{"formula": "dissociation of adsorbed Al(CH3)2F into adsorbed Al(CH3)2 and F on Mo(321)", "xc": "harmonic transition-state theory on RPBE//rev-vdW-DF2", "log10 of the rate constant of the forward reaction in s⁻¹ at 200 °C": 13.0, "log10 of the rate constant of the forward reaction in s⁻¹ at 300 °C": 13.1, "log10 of the rate constant of the forward reaction in s⁻¹ at 400 °C": 13.1, "base-10 logarithm of the per-site reverse rate constant in s⁻¹ at 300 °C and unit coverages": 7.8, "log10 of the reactive sticking coefficient at 300 °C": 0.0}
{"formula": "the reaction RuO3(OH)* + H* → RuO3* + H2O* on Ru(0001)", "xc": "harmonic transition-state theory on RPBE//rev-vdW-DF2", "remark": "a lower path, on which other bonds change too, may exist", "log10 k_fwd (s⁻¹ per site, unit coverages) at 200 °C": 1.8, "log10 k_fwd (s⁻¹ per site, unit coverages) at 300 °C": 4.1, "log10 k_fwd (s⁻¹ per site, unit coverages) at 400 °C": 5.7, "base-10 logarithm of the per-site reverse rate constant in s⁻¹ at 300 °C and unit coverages": -0.5}
{"formula": "the reaction SiHCl* → SiH* + Cl* on Si-terminated HfSi(210) (axes b < c < a)", "xc": "harmonic transition-state theory on rev-vdW-DF2", "remark": "this method missed its lab check on barriers", "log10 of the rate constant of the forward reaction in s⁻¹ at 200 °C": 12.3, "log10 of the rate constant of the forward reaction in s⁻¹ at 300 °C": 12.3, "log10 of the rate constant of the forward reaction in s⁻¹ at 400 °C": 12.4, "base-10 logarithm of the per-site reverse rate constant in s⁻¹ at 300 °C and unit coverages": 10.6}
{"formula": "the reaction CH3CHCH2* → CH3CHCH* + H* on Si-terminated hexagonal MoSi2(10-11)", "xc": "harmonic transition-state theory on rev-vdW-DF2", "remark": "this method missed its lab check on barriers", "log10 of the rate constant of the forward reaction in s⁻¹ at 200 °C": 6.4, "log10 of the rate constant of the forward reaction in s⁻¹ at 300 °C": 7.5, "log10 of the rate constant of the forward reaction in s⁻¹ at 400 °C": 8.2, "base-10 logarithm of the per-site reverse rate constant in s⁻¹ at 300 °C and unit coverages": 7.2, "log10 of the reactive sticking coefficient at 300 °C": 0.0}
{"formula": "scission of CH2OH* into CHOH* and H* on the (011) face of IrSi terminated by Si (axes b < a < c)", "xc": "harmonic transition-state theory on optB88-vdW//rev-vdW-DF2", "remark": "the same calculation in rev-vdW-DF2 missed its lab check on barriers", "log10 of the rate constant of the forward reaction in s⁻¹ at 200 °C": 8.3, "log10 of the rate constant of the forward reaction in s⁻¹ at 300 °C": 9.2, "log10 of the rate constant of the forward reaction in s⁻¹ at 400 °C": 9.8, "base-10 logarithm of the per-site reverse rate constant in s⁻¹ at 300 °C and unit coverages": 10.0}
{"formula": "the reaction AlH(CH3)2F* → AlH(CH3)2* + F* on Al-terminated Al3Ta(110)", "xc": "harmonic transition-state theory on rev-vdW-DF2", "remark": "this method missed its lab check on barriers", "log10 of the rate constant of the forward reaction in s⁻¹ at 200 °C": 6.4, "log10 of the rate constant of the forward reaction in s⁻¹ at 300 °C": 7.5, "log10 of the rate constant of the forward reaction in s⁻¹ at 400 °C": 8.2, "base-10 logarithm of the per-site reverse rate constant in s⁻¹ at 300 °C and unit coverages": 10.5}
{"formula": "reaction Rh(C2H4)2(Cp)* + O* → Rh(cyclo[CCHCHCHCH])(C2H4)2* + OH* on Rh(111) precovered with 5.1 O per nm²", "case": "cell cross-section 1.57 nm^2", "xc": "harmonic transition-state theory on r2SCAN+rVV10//rev-vdW-DF2", "remark": "the same calculation in rev-vdW-DF2 missed its lab check on clean surfaces' barriers; the slab's lower magnetic state isn't used; may be too fast, as any rise to the separated fragments isn't counted", "log10 k_fwd (s⁻¹ per site, unit coverages) at 200 °C": 2.1, "log10 k_fwd (s⁻¹ per site, unit coverages) at 300 °C": 3.9, "log10 k_fwd (s⁻¹ per site, unit coverages) at 400 °C": 5.2}
{"formula": "cyclo[C(CHC)CHCHCHCH]* -> cyclo[C(CHC)CCHCHCH]* + H* on Al-terminated RuAl(100)", "xc": "harmonic transition-state theory on optB88-vdW//rev-vdW-DF2", "remark": "the same calculation in rev-vdW-DF2 missed its lab check on barriers; the program warned about an electronic state", "log10 of the rate constant of the forward reaction in s⁻¹ at 200 °C": -2.5, "log10 of the rate constant of the forward reaction in s⁻¹ at 300 °C": 0.1, "log10 of the rate constant of the forward reaction in s⁻¹ at 400 °C": 1.9, "base-10 logarithm of the per-site reverse rate constant in s⁻¹ at 300 °C and unit coverages": 2.1}
{"formula": "the reaction Ta(NH)Br5* → Ta(NH)Br4* + Br* on N-terminated ε-TaN(10-11)", "xc": "harmonic transition-state theory on optB88-vdW//rev-vdW-DF2", "remark": "the same calculation in rev-vdW-DF2 missed its lab check on barriers", "log10 of the rate constant of the forward reaction in s⁻¹ at 200 °C": 12.1, "log10 of the rate constant of the forward reaction in s⁻¹ at 300 °C": 12.1, "log10 of the rate constant of the forward reaction in s⁻¹ at 400 °C": 12.2, "base-10 logarithm of the per-site reverse rate constant in s⁻¹ at 300 °C and unit coverages": -14.1}
{"formula": "the reaction HCl* → Cl* + H* on Si-terminated C54-TiSi2(111) precovered with 7.3 Cl per nm²", "case": "1.36 nm² cell", "xc": "harmonic transition-state theory on rev-vdW-DF2", "remark": "this method missed its lab check on clean surfaces' barriers; the surface itself rearranges; the layer rearranges into a lower form than its reference; the layer has a lower arrangement that the search missed; counts from the reactant's rearranged layer; the top may be too high, as its layer is in a higher form than the reactant's; may include a further rebuilding of the surface", "log10 of the rate constant of the forward reaction in s⁻¹ at 200 °C": 9.4, "log10 of the rate constant of the forward reaction in s⁻¹ at 300 °C": 9.7, "log10 of the rate constant of the forward reaction in s⁻¹ at 400 °C": 10.0}
{"formula": "AlH2Cl* → AlH2* + Cl* on Al/Ir-terminated IrAl(110)", "xc": "harmonic transition-state theory on RPBE//rev-vdW-DF2", "remark": "a bond is so stretched that an adsorbate may be little more than its pieces", "log10 of the rate constant of the forward reaction in s⁻¹ at 200 °C": 0.9, "log10 of the rate constant of the forward reaction in s⁻¹ at 300 °C": 2.9, "log10 of the rate constant of the forward reaction in s⁻¹ at 400 °C": 4.3, "base-10 logarithm of the per-site reverse rate constant in s⁻¹ at 300 °C and unit coverages": 11.9}
{"formula": "reaction Ir(acac)3* + H* → Ir(acac)2* + Hacac* on Ir(211)", "case": "Hacac: acetylacetone (enol), acac: acetylacetonate", "xc": "harmonic transition-state theory on r2SCAN+rVV10//rev-vdW-DF2", "remark": "the same calculation in rev-vdW-DF2 missed its lab check on barriers; the path may rise further; only an estimate, as no saddle converged", "log10 k_fwd (s⁻¹ per site, unit coverages) at 200 °C": -9.3, "log10 k_fwd (s⁻¹ per site, unit coverages) at 300 °C": -5.2, "log10 k_fwd (s⁻¹ per site, unit coverages) at 400 °C": -2.3, "base-10 logarithm of the per-site reverse rate constant in s⁻¹ at 300 °C and unit coverages": -31.8}
{"formula": "reaction Al(N(CH3)2)3Cl* → Al(N(CH3)2)2Cl* + N(CH3)2* on Al-terminated θ-CuAl2(001)", "xc": "harmonic transition-state theory on optB88-vdW//rev-vdW-DF2", "remark": "the same calculation in rev-vdW-DF2 missed its lab check on barriers", "log10 of the rate constant of the forward reaction in s⁻¹ at 200 °C": 7.1, "log10 of the rate constant of the forward reaction in s⁻¹ at 300 °C": 8.1, "log10 of the rate constant of the forward reaction in s⁻¹ at 400 °C": 8.7, "base-10 logarithm of the per-site reverse rate constant in s⁻¹ at 300 °C and unit coverages": 6.3}
{"formula": "surface reaction WO2Cl2* + Si* ⟶ WO2Cl* + SiCl* on the W(110) slab", "xc": "harmonic transition-state theory on rev-vdW-DF2", "remark": "this method missed its lab check on barriers; a pose with a barely broken bond is lower", "log10 k_fwd (s⁻¹ per site, unit coverages) at 200 °C": 6.5, "log10 k_fwd (s⁻¹ per site, unit coverages) at 300 °C": 7.6, "log10 k_fwd (s⁻¹ per site, unit coverages) at 400 °C": 8.4}
{"formula": "NiF* → Ni* + F* on NiSi(111) (Ni/Si termination)", "xc": "harmonic transition-state theory on r2SCAN+rVV10//rev-vdW-DF2", "remark": "the same calculation in rev-vdW-DF2 missed its lab check on barriers; a bond is so stretched that an adsorbate may be little more than its pieces; no saddle was found on the path", "log10 of the rate constant of the forward reaction in s⁻¹ at 200 °C": 13.0, "log10 of the rate constant of the forward reaction in s⁻¹ at 300 °C": 13.1, "log10 of the rate constant of the forward reaction in s⁻¹ at 400 °C": 13.1}
{"formula": "the reaction SiCl2OH* → SiClOH* + Cl* on Si-terminated Mo3Si(110)", "xc": "harmonic transition-state theory on RPBE//rev-vdW-DF2", "log10 of the rate constant of the forward reaction in s⁻¹ at 200 °C": 8.7, "log10 of the rate constant of the forward reaction in s⁻¹ at 300 °C": 9.3, "log10 of the rate constant of the forward reaction in s⁻¹ at 400 °C": 9.8, "base-10 logarithm of the per-site reverse rate constant in s⁻¹ at 300 °C and unit coverages": 11.7}